GGA-PBE run on wurtzite AlN, under uniaxial strain of -2% in the [0001] direction finished: lowest ω_opt(Γ) (< 0 if imaginary) = 242.7 1/cm
CHGNet 0.3.0 (machine-learned potential) run on PbGdV2O5 (space group P4/mmm) finished: lowest ω_opt(Γ) (< 0 if imaginary) = -134.2 1/cm